HSE06 ΔSCF predicts that a Si atom (bonded to 1 H at 1.49 Å and 3 Si at 2.36 to 2.39 Å; bonded to the added H; 2.5 Å into the Si from the interface) at a regular Si-Si bond with added 2 H (charge 0; 1.3 Å into the Si from the interface) in a stack of Si(001) with an overlayer of SiO2 (model 2) (remark: atoms' shifts narrowly missed their lab check; one small model of the interface; atoms move off their sites; the named bond stays whole, and another breaks; the frozen core made Si's shifts 12% too large in test molecules) has a core-level Si 2p binding-energy shift (relative to the mean line inside the Si without the defect) of 0.15 eV.
HSE06 ΔSCF gives a Si atom (bonded to 1 O at 1.63 Å and 3 C at 1.88 to 1.89 Å; 0.7 Å into the 4H-SiC from the interface at the Si face (0001) of 4H-SiC) in a stack of SiO2 on the polar faces of 4H-SiC (model 2) (remark: atoms' shifts narrowly missed their lab check; one small model of the interface; the frozen core made Si's shifts 12% too large in test molecules) a core-level Si 2p binding-energy shift (relative to the mean line inside the 4H-SiC) of 0.64 eV.
r²SCAN ΔSCF gives an In–F defect pair (In_{Si}–F_{i}) in diamond cubic Si in Fd-3m, No. 227 (charge 0, atom: Si with 1 F at 1.65 Å and 3 Si at 2.33 Å, 1.7 Å from the defect) (remark: such values missed their lab check; one k-point can split like atoms by about 0.3 eV; the frozen core may make Si's shifts 10 to 20% too large) a core-level Si 2p binding-energy shift (relative to the perfect crystal) of 1.07 eV, an initial-state part of the Si 2p shift (relative to the perfect crystal) of 0.82 eV and a final-state (screening) part of the Si 2p shift (relative to the perfect crystal) of 0.25 eV.